First-principles data

* O vacancy near the interface of SiO₂ on the polar faces of 4H-SiC, 0.7 Å into the amorphous SiO2 from interface 2, the C face, (000-1), of 4H-SiC against SiO2, at a site bonded to 1 C + 1 Si: r²SCAN (remark: one site in one model; one charge is only metastable; the same calculation in HSE06 missed its lab check) transition level above valence band of 4H-SiC (+1/0) -0.93 eV, transition level above valence band of 4H-SiC (0/-1) 3.38 eV